Computed values

Pt₁₅RuSe₁₆ in No. 69; DFT-r2SCAN; magnetic moment per atom 0.00 Bohr magnetons per atom
wurtz-kesterite Li₂ZnSnSe₄; r2SCAN+rVV10; magnetic moment per atom 0.00 Bohr magnetons per atom
Y2Mo3O12 in Pba2; r2SCAN+U; magnetic moment per atom 0.00 Bohr magnetons per atom
ZrTe3 in P21/m; optB88-vdW; magnetic moment per atom 0.00 Bohr magnetons per atom